{"compound": "sodium–osmium neutral-atom pair in isolation", "system": "lowest electronic state found, relative to the separated-atom limit", "method": "scalar-relativistic ωB97M-V", "remark": "not checked against measurements", "interaction energy at a separation of 0.6 Å [eV]": 667.5, "interaction energy at a separation of 0.7 Å [eV]": 386.7, "interaction energy at a separation of 0.8 Å [eV]": 238.0}
{"compound": "boron–iron neutral-atom pair in isolation", "system": "lowest electronic state found, relative to the separated-atom limit", "method": "scalar-relativistic r2SCAN", "remark": "not checked against measurements", "interaction energy at a separation of 0.8 Å [eV]": 48.16, "interaction energy at a separation of 0.9 Å [eV]": 26.34, "interaction energy at a separation of 1 Å [eV]": 13.97, "interaction energy at a separation of 1.1 Å [eV]": 6.850, "interaction energy at a separation of 1.2 Å [eV]": 2.645, "interaction energy at a separation of 1.3 Å [eV]": 0.169}
{"compound": "phosphorus–scandium neutral-atom pair in isolation", "system": "lowest electronic state found, relative to the separated-atom limit", "method": "scalar-relativistic CCSD(T)", "remark": "not checked against measurements", "interaction energy at a separation of 0.5 Å [eV]": 720.9, "interaction energy at a separation of 0.6 Å [eV]": 436.1, "interaction energy at a separation of 0.7 Å [eV]": 286.3, "interaction energy at a separation of 0.8 Å [eV]": 189.2, "interaction energy at a separation of 0.9 Å [eV]": 120.8, "interaction energy at a separation of 1 Å [eV]": 76.05}
{"compound": "iridium–mercury neutral-atom pair in isolation", "system": "lowest electronic state found, relative to the separated-atom limit", "method": "scalar-relativistic MP2", "remark": "not checked against measurements; lacks spin-orbit coupling, which matters here", "interaction energy at a separation of 2.4 Å [eV]": -0.344, "interaction energy at a separation of 2.6 Å [eV]": -0.615}
{"compound": "an isolated pair of neutral O and Xe atoms", "system": "lowest electronic state found, relative to the separate atoms", "method": "scalar-relativistic MP2", "remark": "not checked against measurements", "interaction energy at a separation of 0.5 Å [eV]": 867.3, "interaction energy at a separation of 0.6 Å [eV]": 496.2, "interaction energy at a separation of 0.7 Å [eV]": 302.9, "interaction energy at a separation of 0.8 Å [eV]": 191.1, "interaction energy at a separation of 0.9 Å [eV]": 119.7, "interaction energy at a separation of 1 Å [eV]": 72.95}
{"compound": "selenium–gold neutral-atom pair in isolation", "system": "lowest electronic state found, relative to the separated-atom limit", "method": "scalar-relativistic Hartree-Fock", "remark": "not checked against measurements", "interaction energy at a separation of 0.35 Å [eV]": 9209.7, "interaction energy at a separation of 0.4 Å [eV]": 6341.2, "interaction energy at a separation of 0.45 Å [eV]": 4478.5, "interaction energy at a separation of 0.5 Å [eV]": 3192.1, "interaction energy at a separation of 0.6 Å [eV]": 1680.9, "interaction energy at a separation of 0.7 Å [eV]": 957.8}
{"compound": "cobalt–gold neutral-atom pair in isolation", "system": "lowest electronic state found, relative to the separated-atom limit", "method": "scalar-relativistic CCSD(T)", "remark": "not checked against measurements", "interaction energy at a separation of 1.4 Å [eV]": 26.74, "interaction energy at a separation of 2.2 Å [eV]": -1.454}
{"compound": "an isolated pair of neutral Si and Os atoms", "system": "lowest electronic state found, relative to the separate atoms", "method": "scalar-relativistic PBE0", "remark": "not checked against measurements", "interaction energy at a separation of 0.25 Å [eV]": 9911.7, "interaction energy at a separation of 0.3 Å [eV]": 6321.9, "interaction energy at a separation of 0.35 Å [eV]": 4238.8, "interaction energy at a separation of 0.4 Å [eV]": 2949.4, "interaction energy at a separation of 0.45 Å [eV]": 2094.2, "interaction energy at a separation of 0.5 Å [eV]": 1509.4}
{"compound": "an isolated pair of neutral H and Al atoms", "system": "lowest electronic state found, relative to the separate atoms", "method": "scalar-relativistic PBE0", "remark": "not checked against measurements", "interaction energy at a separation of 1.2 Å [eV]": -0.903, "interaction energy at a separation of 1.3 Å [eV]": -1.904}
{"compound": "phosphorus–tantalum neutral-atom pair in isolation", "system": "lowest electronic state found, relative to the separated-atom limit", "method": "scalar-relativistic Hartree-Fock", "remark": "not checked against measurements", "interaction energy at a separation of 0.25 Å [eV]": 10188.7, "interaction energy at a separation of 0.3 Å [eV]": 6475.0, "interaction energy at a separation of 0.35 Å [eV]": 4331.3, "interaction energy at a separation of 0.4 Å [eV]": 3009.9, "interaction energy at a separation of 0.45 Å [eV]": 2139.6, "interaction energy at a separation of 0.5 Å [eV]": 1540.0}
{"compound": "manganese–cobalt neutral-atom pair in isolation", "system": "lowest electronic state found, relative to the separated-atom limit", "method": "scalar-relativistic r2SCAN", "remark": "not checked against measurements; r2SCAN's free Co atom has a configuration that isn't the lowest in CCSD(T)", "interaction energy at a separation of 1.4 Å [eV]": 6.014, "interaction energy at a separation of 1.5 Å [eV]": 3.092, "interaction energy at a separation of 1.6 Å [eV]": 1.496, "interaction energy at a separation of 1.8 Å [eV]": -0.401, "interaction energy at a separation of 2 Å [eV]": -1.068}
{"compound": "carbon–gold neutral-atom pair in isolation", "system": "lowest electronic state found, relative to the separated-atom limit", "method": "scalar-relativistic PBE0", "remark": "not checked against measurements", "interaction energy at a separation of 0.5 Å [eV]": 746.9, "interaction energy at a separation of 0.6 Å [eV]": 418.9, "interaction energy at a separation of 0.7 Å [eV]": 236.9, "interaction energy at a separation of 0.8 Å [eV]": 135.4, "interaction energy at a separation of 0.9 Å [eV]": 78.41, "interaction energy at a separation of 1 Å [eV]": 45.48}
{"compound": "fluorine–mercury neutral-atom pair in isolation", "system": "lowest electronic state found, relative to the separated-atom limit", "method": "scalar-relativistic PBE0", "remark": "not checked against measurements", "interaction energy at a separation of 1.2 Å [eV]": 30.05, "interaction energy at a separation of 1.3 Å [eV]": 17.36, "interaction energy at a separation of 1.4 Å [eV]": 9.464, "interaction energy at a separation of 1.5 Å [eV]": 4.626, "interaction energy at a separation of 1.6 Å [eV]": 1.729, "interaction energy at a separation of 1.8 Å [eV]": -0.865}
{"compound": "copper–ruthenium neutral-atom pair in isolation", "system": "lowest electronic state found, relative to the separated-atom limit", "method": "scalar-relativistic PBE0", "remark": "not checked against measurements", "interaction energy at a separation of 0.3 Å [eV]": 8112.1, "interaction energy at a separation of 0.35 Å [eV]": 5452.1, "interaction energy at a separation of 0.4 Å [eV]": 3772.4, "interaction energy at a separation of 0.45 Å [eV]": 2696.7, "interaction energy at a separation of 0.5 Å [eV]": 1982.3, "interaction energy at a separation of 0.6 Å [eV]": 1042.3}
{"compound": "titanium–thallium neutral-atom pair in isolation", "system": "lowest electronic state found, relative to the separated-atom limit", "method": "scalar-relativistic LDA", "remark": "not checked against measurements", "interaction energy at a separation of 0.3 Å [eV]": 9964.8, "interaction energy at a separation of 0.35 Å [eV]": 6668.7, "interaction energy at a separation of 0.4 Å [eV]": 4568.9, "interaction energy at a separation of 0.45 Å [eV]": 3223.9, "interaction energy at a separation of 0.5 Å [eV]": 2343.4, "interaction energy at a separation of 0.6 Å [eV]": 1308.0}
{"compound": "an isolated pair of neutral Ni and Rb atoms", "system": "lowest electronic state found, relative to the separate atoms", "method": "scalar-relativistic MP2", "remark": "not checked against measurements", "interaction energy at a separation of 2.2 Å [eV]": -0.207, "interaction energy at a separation of 2.4 Å [eV]": -0.819}